Simulation summary

We ran SOGGA11 on hexagonal MgYAg₂ intermetallic (P6₃/mmc, No. 194) and found that its D(E) averaged from about 0.2 eV below to about 0.2 eV above E_F is 0.720 states/eV per atom.

We ran DD-RSH-CAM on C14H4I6N4 (P-1) and found that its calculated bandgap energy is 3.4 eV.

When hexagonal Zr₃Ti₃GaBi₂ intermetallic (P6̄2m, No. 189) (+0.8% biaxial strain in the (0001) plane) is calculated with MACE-MPA-0 (machine-learned potential), the strain energy is 1.647 meV per atom and the mean in-plane stress σ_∥ (positive = tensile) is 1.569 GPa.

We ran SevenNet-0+D3(BJ) (machine-learned potential) on monoclinic AgAlSe₂O₈ (C2/m, No. 12) (remark: without LO-TO splitting) and found that its top zone-centre optical mode is 917 1/cm.